We ran r2SCAN+rVV10 on H2 adsorbed on amorphous Si3N4 substrate (NH2 density 4.3/nm², NH density 4.3/nm²) after HBr-eliminating chemisorption of the MoO2Br2 precursor on N-H* to give N-MoO2Br* (1.16 nm² cell) (remark: one patch of a glass that a learned potential made; the precursor's own reaction is doubtful; the slab has a lower form) and found that its shortest H–N distance between the molecule and the surface (H in the molecule, N in the surface) is 2.84 Å and its adsorbate net charge from Bader analysis is -0.01 e.